dehydrated a-SiO₂ surface carrying free OH groups (1.4 per nm²) alongside strained, exposed Si atoms, surface O atom (bonded to Si, and to B of the adsorbate; 0.9 Å below the adsorbate-free surface's top heavy atom) beside reacted BF3 (split into BF2 (on O) and F (on Si)), coverage 0.69 per nm² by PBEsol ΔSCF on r²SCAN+rVV10 geometries (remark: its lab check passed, but had no case like this; one small patch, and a learned potential made the glass; the surface is metastable, as it has a lower form; other products may be lower) -> core-level O 1s binding energy (from the vacuum level of the adsorbate-free surface, calibrated to one measured line) 538.97 eV, core-level O 1s binding-energy shift (relative to the substrate's own line) 0.80 eV